Within CCSD(T)//ωB97X-D3(BJ), the reaction SnH3Br(g) → SnH3(g) + Br(g) (remark: not checked against measurements) is found to have a dissociation energy at 0 K of 3.38 eV.

The removal of one surface atom as YF3(g) on HF/hydroxylated Y2O3(111) (bixbyite, 3.1 HF per nm² adsorbed on a surface with 3.1 bridging OH per nm²) (surface area of 1.94 nm² per cell) was studied in RPBE//r²SCAN+rVV10 (remark: not checked against measurements; a rebuilt layer, which a real surface needn't reach; an upper bound), where its minimum removal energy over the sites sampled, any ligands coming from the surface equals 4.24 eV.

Within r2SCAN, interstitial hydrogen in α-quartz silicon(IV) oxide (#154) (in the lowest-energy configuration along its migration path) (remark: a rival form or path lies close; not checked against measurements) is found to have a min eig(Pij), elastic dipole tensor, q = -1, EF − E_VBM = 0 (positive for expansion) of -3.1 eV, a second-largest principal value of the elastic dipole tensor Pij at q = -1 with the Fermi level at the valence band edge (positive sign for expansion) of 6.6 eV and a largest elastic dipole eigenvalue at charge -1, Fermi energy at the valence-band maximum (positive if the lattice expands) of 8.4 eV.

The band of the antisymmetric stretch of H bonded to two Si (one mode per cell) at the reacting site after the step SiH2Cl* → SiH* + HCl(g) (at two bonded surface atoms (Ge-SiH2Cl and Ge-H)) on Si(110) surface with all other sites capped by H (in-plane cell area of 1.3 nm²) was studied in r²SCAN+rVV10 (remark: the product may have lower forms), where its harmonic frequency equals 1597 cm-1 and its harmonic band position after H → D exchange equals 1130 cm-1.

Within B2GP-PLYP-D3(BJ)//ωB97X-D3(BJ), the gas-phase ion-pair formation e⁻ + Ta(NtBu)(OH)3 → Ta(OH)3⁺ + NtBu⁻ + e⁻ (remark: not checked against measurements) is found to have a reaction threshold energy from thermochemistry at 0 K of 12.14 eV.

A Ga atom (bonded to 4 O; 3.99 Å from the defect) at interstitial H (charge +1; as a hydroxyl; nearest metals Zn at 2.3 Å, Ga at 2.4 Å, In at 2.5 Å, In at 2.8 Å and Zn at 3.0 Å) in amorphous InGaZnO4 (cooled at 3 K/ps) was studied in r2SCAN (remark: not checked against measurements; a learned potential made the glass; includes a lasting rearrangement of the glass; without the cell's charged background, about 0.2 eV higher per unit of positive charge; with the core hole its sign may differ), where its ΔEB(Ga 1s, initial state) with respect to the pristine-film Ga average equals 0.02 eV and its initial-state contribution to the Ga 1s binding energy shift, referenced to the same atom with no defect present equals 0.02 eV.

Within RPBE//ωB97M-V, the gas-phase reaction SiH2Br2 → SiHBr + HBr (remark: the same calculation in ωB97M-V missed its lab check on main-group barriers; the saddle lies below the separated products) is found to have a ΔH‡ at 298 K for one step of 223.6 kJ mol⁻¹.

Within PBEsol, atomic oxygen adsorbed on the (0001) surface of elemental ruthenium (Ru) (#194) (O coordinated to 1 edge Ru and 2 terrace Ru in an fcc site at the A step (close-packed, square microfacet) of the unreconstructed stepped (01-19) surface, 10.5 Å mean terrace width, A/B steps alternating, 1 O every 8.1 Å along the step) is found to have a height relative to the unrelaxed step edge of 1.33 Å, a lateral position relative to the bulk-terminated step edge (lower-terrace side positive) of -1.52 Å and a shortest O-Ru interatomic distance of 2.01 Å.

An O atom (bonded to 1 In, 1 Ga and 1 Zn at 1.83 to 2.25 Å) in amorphous phase of In-Ga-Zn-O with 3:1:2 cation stoichiometry (quenched, defect-free, sample ID 6) was studied in LAK on r²SCAN geometries (remark: such values missed their lab check; a learned potential made the glass), where its ¹⁷O quadrupolar coupling constant C_Q equals 4.92 MHz.

Within r²SCAN+rVV10, the reaction Y* + 3 F* + Al(CH3)3(g) → Y vacancy + YF2(CH3)(g) + AlF(CH3)2(g) at a top Y atom (originally bonded to 8 F) on YF3(010) (1.66 nm² cell) (remark: this method missed its lab check on which materials etch) is found to have a total reaction energy per atom removed of 7.13 eV.

Within r²SCAN+rVV10, bis(cyclopentadienyl)dimethylhafnium adsorbed on TiN(111) surface with a full O monolayer at bulk-continuation N sites, one in three O present as O-H (A = 0.93 nm² per cell) is found to have a minimum distance between hydrogen atoms of the molecule and surface hydrogen atoms of 1.78 Å and a net Bader charge of the adsorbed molecule of 0.05 e.

the second transition state in the aqueous cleavage of the Si-O bond of Si(OH)3-OH by HF2⁻ (no further explicit waters, etchant at 1 mol/L, associative path; at this point: Si-O breaks and H transfer) was studied in ωB97M-V/SMD//B3LYP-D4, where its Si-O Wiberg bond order (bond to the leaving group) equals 0.38, its q_IAO(central Si) equals 1.93 e and its IAO atomic charge on the departing O atom equals -0.78 e.

Al(C2H5)2Br* → Al(C2H5)2* + Br* on the Al-terminated Al3Ti(110) surface was studied in rev-vdW-DF2 (remark: this method missed its lab check; only an estimate, as no saddle converged; a reactant or product has no intact minimum), where its apparent activation energy relative to the gas-phase reactant equals -1.41 eV.

Within PBEsol, the ledge along [011] on the (100)-oriented surface of iridium (Ir) (#225) (unreconstructed monolayer-high step modeled by a (5 -1 1) vicinal slab with 6.8 Å terraces, at the Ir site having 7 neighbors within a radius of 3.25 Å) is found to have a displacement u⊥ from the bulk lattice site (normal to the vicinal plane, positive outwards) of -0.18 Å, an average bond length change relative to bulk of -2.3 % and a mean energy of the filled d states (EF set to zero) of -2.86 eV.

An ordered monolayer of the phosphonic acid C11H25O4P (R-PO(OH)2 → RPO3H* + H*, R = 11-hydroxyundecyl, H* on a surface anion) on clean (-111) surface of monoclinic HfO2 (molecular coverage 4.58 nm⁻², 2 per periodic cell) was studied in optB88-vdW on rev-vdW-DF2 geometries (remark: this kind of calculation missed its lab check; such changes were mostly too negative; a proton has passed between the heads, so the equation gives their average form), where its coating-induced work function change Δφ from the vacuum level shift under flat-band conditions equals -0.98 eV.

The reaction Si-C + H2O → Si-OH + H-C of one molecule with one Si-C bond in amorphous silicon oxycarbide with 9% C and no H (modelled as Si42C10O64) (at one 1.87 Å bond picked as typical, with the attacked Si bonded to 2 O and 2 C, and the leaving C to 4 Si at angles of 101°, 105° and 127° to the bond) was studied in transition-state theory on r²SCAN+rVV10 (remark: not checked against measurements; the glass is a bond-switching model; no tunnelling or back reaction), where its pre-exponential factor including the ZPE term at 25 °C (log10 of the value in s⁻¹) equals 14.5, its log10 of the rate constant in s⁻¹ from the pre-reaction complex at 400 °C equals -3.7, its log10 of the number of reactions per bond per second at 400 °C when equilibrated with the gas at 1 bar equals -12.2, its pre-exponential factor including the ZPE term at 400 °C (log10 of the value in s⁻¹) equals 13.3, its log10 of the rate constant in s⁻¹ from the pre-reaction complex at 900 °C equals 3.1 and its log10 of the number of reactions per bond per second at 900 °C when equilibrated with the gas at 1 bar equals -4.9.